{"formula": "Ba2H6CoO6", "sg": "P21/c", "case": "+3.6% biaxial strain in the (010) plane, other dimensions held", "xc": "DFT-PBE", "maximum atom-resolved spin moment [μB]": 2.467, "elastic strain energy [meV atom⁻¹]": 7.127, "average in-plane stress (tensile positive) [GPa]": 2.495}
{"formula": "tetragonal Ni3SiO5", "sg": "P4/nmm, no. 129", "xc": "PBE+U", "maximum atom-resolved spin moment [μB]": 1.790}